Relaxed structures from a DFT study of Fe on Si's site at the Si core of the 90° Shockley partial in SiC (F-43m)

They can include metastable forms and reference structures, such as a clean host or a free molecule. Learned potentials proposed many of the starting structures, and made any amorphous part.

The defect in the dipole's cell (C288FeSi287, charge -1, net moment 3 μB), relaxed in r2SCAN:
576
Lattice="15.0888 -15.1411 0.0158 16.9147 15.1411 -0.0209 0 0 12.3218" pbc="T T T"
C 8.442 -7.882 0.015
Si 15.609 -7.254 0.005
C 15.644 -5.363 0.005
C 20.927 -5.382 0.007
Si 22.7 -4.787 0.023
Si 6.598 -4.698 0.004
Si 17.431 -4.735 0.003
C 22.752 -2.9 0.024
C 27.846 -2.914 0.007
C 17.536 -2.845 0
Si 2.882 -2.196 0.007
Si 14.023 -2.194 -0.001
C 2.635 -0.307 0.017
C 7.771 -0.347 0.037
Si 6.079 0.367 0.044
C 16.275 2.212 -0.003
C 27.27 2.159 0.004
C 5.878 2.259 0.002
C 11.074 2.355 0.001
Si 18.075 2.842 -0.006
Si 29.048 2.831 -0.008
Si 12.819 2.9 0.003
C 18.152 4.733 0
C 23.549 4.682 0.028
C 12.869 4.769 0.008
Si 25.352 5.333 0.003
Si 9.343 5.389 -0.009
Si 14.628 5.379 0.004
Si 19.948 5.354 0.004
C 9.341 7.248 0.001
C 14.637 7.258 0.006
C 19.965 7.251 0.001
Si 11.104 7.854 0.021
Si 16.4 7.889 0
Si 21.754 7.887 0.005
C 11.082 9.719 0.048
C 16.364 9.777 -0.005
C 21.728 9.783 -0.005
Si 12.828 10.357 0.005
Si 18.129 10.411 -0.009
C 18.033 12.3 -0.017
Si 10.883 0.511 0.133
Si 23.544 2.757 0.064
Si 24.522 -2.323 0.17
C 25.056 -0.498 0.605
Si 8.799 0.513 1.227
C 26.592 -0.491 1.315
C 13.056 -12.934 1.544
Si 14.82 -12.296 1.547
C 14.741 -10.406 1.547
C 20.03 -10.363 1.535
Si 16.511 -9.773 1.546
C 11.13 -7.885 1.545
C 16.493 -7.885 1.545
C 21.774 -7.875 1.544
Si 12.93 -7.251 1.546
Si 18.264 -7.254 1.544
C 18.292 -5.37 1.544
C 7.55 -5.299 1.544
C 12.964 -5.35 1.545
Si 20.066 -4.755 1.546
Si 9.37 -4.659 1.511
Si 14.769 -4.727 1.545
C 20.148 -2.869 1.54
C 14.875 -2.835 1.545
C 9.419 -2.746 1.461
Si 11.331 -2.15 1.526
Si 16.691 -2.204 1.538
C 22.17 -0.381 1.489
C 16.932 -0.317 1.524
Si 18.756 0.311 1.497
Si 30.179 0.313 1.507
C 3.259 2.231 1.535
C 13.649 2.222 1.543
C 18.959 2.199 1.528
C 8.452 2.332 1.488
Si 20.793 2.805 1.533
Si 4.986 2.906 1.518
Si 10.2 2.949 1.531
Si 15.423 2.85 1.541
C 15.496 4.738 1.543
C 20.846 4.709 1.542
C 26.245 4.667 1.537
C 10.222 4.801 1.544
Si 6.698 5.406 1.512
Si 11.989 5.383 1.546
Si 17.274 5.368 1.541
C 17.29 7.26 1.541
C 22.667 7.251 1.548
Si 13.748 7.874 1.548
Si 19.071 7.892 1.539
C 13.714 9.752 1.549
C 19.04 9.786 1.535
Si 15.463 10.397 1.536
Si 20.821 10.432 1.533
C 15.372 12.283 1.522
Si 17.112 12.931 1.52
C 16.894 14.823 1.511
Si 11.133 -9.801 1.55
Si 23.546 -7.291 1.552
Si 7.545 -7.228 1.557
C 23.542 -5.442 1.561
Si 25.291 -4.836 1.626
C 3.823 -2.815 1.553
Si 21.922 -2.272 1.554
Si 26.965 -2.328 1.554
Si 5.611 -2.132 1.555
C 5.29 -0.252 1.616
C 11.748 -0.297 1.582
Si 3.474 0.344 1.566
Si 13.49 0.33 1.554
Si 26.271 2.729 1.551
Si 22.654 5.33 1.566
C 11.99 7.247 1.558
C 25.263 -2.992 1.715
C 24.384 2.108 1.656
Si 23.919 0.233 1.869
C 9.126 -0.273 2.932
Si 8.612 -2.096 3.023
C 29.282 -0.334 3.008
Si 21.337 0.269 3.019
Si 27.405 0.266 2.962
Si 7.579 2.955 3.02
C 7.578 4.81 3.05
C 15.715 -12.926 3.089
Si 17.467 -12.286 3.092
C 12.053 -10.422 3.087
C 17.396 -10.401 3.088
Si 13.838 -9.781 3.087
Si 19.152 -9.761 3.083
C 8.443 -7.885 3.094
C 13.824 -7.886 3.085
C 19.132 -7.887 3.086
Si 15.609 -7.256 3.085
Si 20.895 -7.271 3.083
Si 10.238 -7.231 3.084
C 15.644 -5.365 3.084
C 20.902 -5.413 3.087
C 10.259 -5.308 3.073
Si 22.668 -4.845 3.093
Si 12.079 -4.702 3.087
Si 17.431 -4.736 3.084
Si 6.654 -4.631 3.087
C 22.675 -3.018 3.09
C 27.849 -2.901 3.101
C 12.166 -2.804 3.096
C 17.532 -2.848 3.081
C 6.648 -2.663 3.083
Si 2.866 -2.197 3.084
Si 14.02 -2.188 3.09
Si 19.322 -2.224 3.078
C 2.611 -0.307 3.087
C 14.296 -0.306 3.107
C 19.543 -0.335 3.057
Si 0.821 0.323 3.07
Si 16.1 0.324 3.084
Si 10.879 0.35 3.1
C 11.022 2.242 3.066
C 16.287 2.213 3.078
C 21.657 2.157 3.096
C 27.246 2.164 3.063
C 5.821 2.357 3.07
Si 18.085 2.841 3.073
Si 29.037 2.82 3.059
Si 12.791 2.856 3.079
C 12.849 4.739 3.086
C 18.16 4.736 3.078
C 23.546 4.681 3.128
Si 25.353 5.329 3.085
Si 9.342 5.402 3.076
Si 14.618 5.364 3.083
Si 19.956 5.359 3.082
C 14.629 7.246 3.086
C 9.338 7.257 3.085
C 19.977 7.264 3.079
Si 11.107 7.849 3.103
Si 16.396 7.883 3.08
Si 21.772 7.907 3.083
C 11.091 9.703 3.13
C 16.359 9.771 3.076
C 21.763 9.829 3.073
Si 12.827 10.36 3.094
Si 18.124 10.407 3.072
C 18.024 12.295 3.063
Si 14.466 12.918 3.054
Si 6.008 0.502 3.198
Si 23.533 2.758 3.185
Si 24.356 -2.347 3.267
C 23.843 -0.512 3.732
Si 8.104 0.513 4.24
C 22.302 -0.501 4.405
C 26.735 -0.379 4.547
C 13.04 -12.938 4.622
Si 14.812 -12.3 4.628
C 14.736 -10.409 4.629
C 20.03 -10.363 4.634
Si 11.152 -9.781 4.629
Si 16.507 -9.775 4.629
C 11.142 -7.876 4.623
C 16.489 -7.887 4.628
C 21.777 -7.876 4.624
Si 18.26 -7.257 4.626
Si 23.546 -7.282 4.64
Si 7.545 -7.231 4.634
Si 12.936 -7.247 4.625
C 12.971 -5.35 4.623
C 18.286 -5.376 4.626
C 23.544 -5.426 4.646
C 7.55 -5.302 4.628
Si 20.06 -4.767 4.626
Si 9.367 -4.662 4.623
Si 14.773 -4.728 4.625
C 20.134 -2.892 4.622
C 3.806 -2.832 4.619
C 14.881 -2.839 4.626
C 9.406 -2.737 4.621
Si 21.905 -2.329 4.612
Si 26.96 -2.271 4.631
Si 16.693 -2.204 4.623
Si 5.577 -2.143 4.619
C 16.933 -0.318 4.623
Si 3.418 0.334 4.641
Si 13.441 0.34 4.648
Si 18.737 0.315 4.604
Si 30.155 0.31 4.571
C 3.254 2.228 4.622
C 13.642 2.223 4.622
C 18.947 2.205 4.618
C 8.437 2.324 4.552
Si 15.423 2.847 4.618
Si 20.774 2.819 4.621
Si 26.341 2.808 4.636
Si 4.982 2.908 4.621
Si 10.194 2.904 4.6
C 15.494 4.736 4.622
C 20.839 4.72 4.627
C 26.281 4.71 4.62
C 10.215 4.772 4.611
Si 22.647 5.341 4.648
Si 6.699 5.403 4.598
Si 11.983 5.371 4.627
Si 17.274 5.365 4.619
C 11.987 7.239 4.639
C 17.289 7.256 4.619
C 22.664 7.258 4.628
Si 13.747 7.868 4.627
Si 19.07 7.887 4.619
C 13.716 9.743 4.627
C 19.036 9.78 4.611
Si 15.462 10.397 4.615
Si 20.816 10.423 4.61
C 15.369 12.287 4.601
Si 17.11 12.932 4.6
C 16.887 14.825 4.584
Si 25.3 -4.825 4.684
C 25.278 -2.972 4.74
Si 11.298 -2.15 4.652
C 5.16 -0.282 4.67
C 11.603 -0.269 4.691
C 24.558 2.142 4.741
Si 24.989 0.26 4.953
C 7.808 -0.292 5.925
Si 21.51 0.259 6.049
Si 8.317 -2.14 6.091
C 19.631 -0.338 6.104
C 29.362 -0.338 6.126
Si 27.569 0.264 6.081
C 21.689 2.157 6.138
C 5.878 2.252 6.141
Si 7.592 2.939 6.105
C 7.578 4.795 6.129
C 18.029 12.298 6.143
Si 14.471 12.908 6.143
C 15.713 -12.927 6.171
Si 17.467 -12.288 6.175
C 12.056 -10.415 6.171
C 17.398 -10.399 6.171
Si 13.839 -9.777 6.171
Si 19.154 -9.75 6.17
C 8.443 -7.884 6.175
C 13.824 -7.882 6.168
C 19.139 -7.873 6.168
Si 15.609 -7.254 6.168
Si 20.908 -7.258 6.167
Si 10.242 -7.24 6.164
C 15.644 -5.363 6.168
C 20.927 -5.382 6.169
C 10.271 -5.332 6.151
Si 22.699 -4.787 6.185
Si 6.601 -4.698 6.167
Si 12.086 -4.711 6.165
Si 17.431 -4.735 6.166
C 22.752 -2.9 6.185
C 27.845 -2.915 6.168
C 6.521 -2.811 6.156
C 12.187 -2.819 6.168
C 17.536 -2.845 6.163
Si 2.875 -2.197 6.168
Si 14.025 -2.195 6.168
Si 19.334 -2.221 6.155
C 2.619 -0.309 6.192
C 14.286 -0.312 6.173
Si 0.816 0.321 6.164
Si 16.085 0.323 6.157
Si 6.049 0.354 6.165
C 16.276 2.212 6.161
C 27.27 2.158 6.166
C 11.079 2.355 6.151
Si 18.076 2.842 6.157
Si 23.544 2.756 6.225
Si 29.047 2.83 6.155
Si 12.825 2.902 6.161
C 18.153 4.733 6.162
C 23.549 4.681 6.188
C 12.869 4.769 6.167
Si 25.352 5.332 6.164
Si 9.344 5.389 6.151
Si 14.629 5.379 6.164
Si 19.949 5.354 6.165
C 9.34 7.245 6.159
C 14.637 7.258 6.167
C 19.965 7.252 6.162
Si 11.103 7.853 6.181
Si 16.4 7.889 6.16
Si 21.755 7.887 6.166
C 11.081 9.717 6.209
C 16.362 9.776 6.156
C 21.729 9.786 6.154
Si 12.827 10.356 6.166
Si 18.127 10.409 6.151
Si 24.522 -2.323 6.331
Si 10.913 0.507 6.275
C 25.056 -0.499 6.766
Si 8.806 0.511 7.258
C 26.591 -0.492 7.476
C 9.389 -2.743 7.615
C 8.46 2.323 7.611
C 13.056 -12.935 7.707
Si 14.821 -12.296 7.712
C 14.741 -10.406 7.71
C 20.039 -10.38 7.698
Si 11.133 -9.802 7.712
Si 16.511 -9.773 7.71
C 11.13 -7.886 7.708
C 16.493 -7.886 7.708
C 21.778 -7.886 7.702
Si 12.929 -7.251 7.709
Si 18.264 -7.255 7.708
Si 23.546 -7.296 7.714
Si 7.544 -7.233 7.716
C 12.964 -5.351 7.71
C 18.292 -5.371 7.706
C 23.542 -5.445 7.721
C 7.545 -5.309 7.702
Si 20.067 -4.756 7.709
Si 9.36 -4.66 7.668
Si 14.769 -4.728 7.709
C 20.148 -2.87 7.702
C 3.818 -2.82 7.71
C 14.875 -2.836 7.711
Si 21.923 -2.273 7.715
Si 26.965 -2.328 7.715
Si 5.606 -2.16 7.718
Si 16.691 -2.204 7.702
Si 11.31 -2.143 7.692
C 22.17 -0.382 7.65
C 16.932 -0.318 7.69
Si 3.495 0.338 7.724
Si 13.472 0.332 7.726
Si 18.756 0.31 7.661
Si 30.179 0.312 7.672
C 3.273 2.224 7.695
C 13.642 2.224 7.705
C 18.958 2.199 7.69
Si 26.271 2.729 7.712
Si 15.418 2.849 7.703
Si 20.792 2.804 7.694
Si 5.007 2.885 7.684
Si 10.2 2.953 7.683
C 15.494 4.738 7.704
C 20.845 4.708 7.703
C 26.245 4.666 7.699
C 10.222 4.803 7.699
Si 22.653 5.328 7.727
Si 6.706 5.391 7.68
Si 11.988 5.383 7.707
Si 17.272 5.367 7.702
C 11.99 7.248 7.718
C 22.665 7.248 7.708
C 17.289 7.259 7.701
Si 13.747 7.875 7.709
Si 19.069 7.889 7.7
C 13.714 9.752 7.709
C 19.038 9.784 7.694
Si 15.463 10.396 7.697
Si 20.819 10.426 7.693
C 15.372 12.282 7.684
Si 17.112 12.931 7.683
C 16.893 14.822 7.68
Si 25.291 -4.838 7.787
C 5.344 -0.273 7.763
C 11.718 -0.286 7.758
C 24.384 2.107 7.817
C 25.263 -2.994 7.876
Si 23.919 0.233 8.03
C 9.012 -0.272 8.925
Si 27.404 0.266 9.124
C 15.724 -12.927 9.249
C 12.052 -10.421 9.249
C 17.401 -10.405 9.249
Si 13.837 -9.781 9.248
Si 19.16 -9.77 9.246
C 13.824 -7.886 9.247
C 19.135 -7.894 9.246
Si 15.609 -7.256 9.247
Si 20.899 -7.28 9.244
Si 10.235 -7.226 9.245
C 15.645 -5.366 9.246
C 20.904 -5.419 9.247
C 10.252 -5.301 9.232
Si 12.074 -4.697 9.247
Si 17.43 -4.737 9.245
Si 6.644 -4.648 9.245
C 17.533 -2.849 9.242
C 6.625 -2.707 9.235
Si 2.874 -2.2 9.249
Si 19.323 -2.225 9.239
Si 8.545 -2.073 9.182
C 2.64 -0.309 9.249
C 19.544 -0.336 9.218
C 29.28 -0.335 9.171
Si 0.836 0.322 9.232
Si 16.091 0.323 9.247
Si 21.338 0.268 9.18
C 16.281 2.212 9.24
C 27.245 2.164 9.225
C 5.861 2.305 9.226
C 11.007 2.26 9.225
Si 18.081 2.84 9.235
Si 29.036 2.82 9.221
Si 7.621 2.896 9.213
Si 12.778 2.86 9.24
C 12.847 4.742 9.246
C 18.157 4.734 9.239
C 7.586 4.782 9.206
Si 25.352 5.329 9.246
Si 9.342 5.393 9.241
Si 14.616 5.365 9.244
Si 19.954 5.356 9.243
C 14.63 7.248 9.246
C 9.339 7.253 9.245
C 19.974 7.26 9.24
Si 16.396 7.883 9.241
Si 21.768 7.901 9.244
C 16.36 9.772 9.237
C 21.755 9.818 9.234
Si 18.125 10.407 9.233
C 18.028 12.296 9.223
Si 14.467 12.918 9.216
Si 17.478 -12.29 9.253
C 8.441 -7.886 9.255
Si 22.669 -4.847 9.254
C 22.675 -3.02 9.251
C 27.849 -2.901 9.263
C 12.154 -2.8 9.256
Si 14.011 -2.188 9.251
C 14.282 -0.306 9.272
Si 10.786 0.382 9.253
Si 6.108 0.455 9.343
C 21.657 2.156 9.257
Si 23.532 2.758 9.346
C 23.546 4.68 9.289
Si 11.106 7.847 9.265
C 11.091 9.702 9.291
Si 12.827 10.359 9.255
Si 24.356 -2.348 9.428
C 23.843 -0.513 9.893
Fe 8.151 0.348 10.506
C 22.303 -0.502 10.565
C 26.734 -0.379 10.708
Si 30.158 0.31 10.729
C 8.45 2.353 10.75
C 16.893 14.824 10.741
C 13.042 -12.938 10.782
Si 14.816 -12.301 10.787
C 14.738 -10.41 10.789
C 20.041 -10.379 10.789
Si 11.151 -9.779 10.789
Si 16.509 -9.776 10.788
C 11.14 -7.872 10.783
C 16.49 -7.889 10.787
C 21.781 -7.885 10.784
Si 18.262 -7.259 10.784
Si 23.548 -7.286 10.801
Si 7.543 -7.231 10.795
Si 12.935 -7.245 10.785
C 18.287 -5.378 10.785
C 23.544 -5.428 10.807
C 7.545 -5.307 10.787
C 12.969 -5.349 10.782
Si 20.06 -4.769 10.785
Si 25.3 -4.826 10.845
Si 14.772 -4.728 10.784
Si 9.355 -4.647 10.78
C 20.134 -2.894 10.782
C 3.813 -2.83 10.782
C 14.88 -2.839 10.784
C 9.382 -2.715 10.78
Si 21.905 -2.329 10.773
Si 26.96 -2.271 10.792
Si 5.596 -2.154 10.779
Si 16.692 -2.205 10.782
Si 11.27 -2.143 10.807
C 5.237 -0.283 10.828
C 11.54 -0.258 10.842
C 16.933 -0.319 10.781
Si 3.462 0.338 10.795
Si 13.409 0.344 10.802
Si 18.736 0.314 10.763
C 3.272 2.227 10.779
C 13.63 2.225 10.782
C 18.946 2.204 10.778
Si 15.415 2.846 10.778
Si 20.773 2.819 10.782
Si 26.341 2.808 10.797
Si 5.011 2.885 10.783
Si 10.175 2.912 10.773
C 15.492 4.736 10.783
C 20.838 4.718 10.787
C 26.28 4.712 10.782
C 10.226 4.785 10.778
Si 22.646 5.341 10.809
Si 6.712 5.387 10.758
Si 11.984 5.377 10.79
Si 17.272 5.365 10.78
C 11.991 7.244 10.801
C 17.289 7.256 10.781
C 22.663 7.256 10.79
Si 13.748 7.871 10.789
Si 19.069 7.886 10.78
C 13.718 9.746 10.789
C 19.037 9.78 10.773
Si 15.463 10.399 10.776
Si 20.817 10.422 10.773
C 15.371 12.288 10.762
Si 17.114 12.932 10.761
C 25.278 -2.973 10.901
C 24.558 2.142 10.901
Si 24.988 0.26 11.114
Si 21.51 0.259 12.209
Si 27.569 0.265 12.241
C 15.716 -12.927 12.328
Si 17.47 -12.288 12.33
C 12.056 -10.414 12.331
C 17.4 -10.399 12.327
Si 13.84 -9.777 12.33
Si 19.157 -9.751 12.321
C 13.824 -7.882 12.327
C 19.14 -7.874 12.324
Si 20.91 -7.258 12.324
Si 10.24 -7.234 12.323
C 10.268 -5.324 12.308
Si 12.084 -4.708 12.32
C 6.517 -2.821 12.318
C 12.186 -2.817 12.317
Si 19.334 -2.222 12.314
Si 8.307 -2.122 12.289
C 14.281 -0.311 12.318
C 19.631 -0.338 12.263
C 29.363 -0.338 12.284
Si 0.825 0.322 12.316
Si 16.082 0.323 12.31
C 21.689 2.157 12.298
Si 7.604 2.929 12.261
C 7.578 4.799 12.307
Si 14.472 12.909 12.303
